DFT results

Ta2Se in P4/nmm, +2.4% uniaxial strain along [100] / optB88-vdW / lowest zone-centre optic mode frequency (negative when imaginary): 42.47 cm^-1
ordered Cd0.5Mg0.5O in No. 123 / r2SCAN (remark: doubtful) / lowest zone-centre optic mode frequency (negative when imaginary): 132.5 cm^-1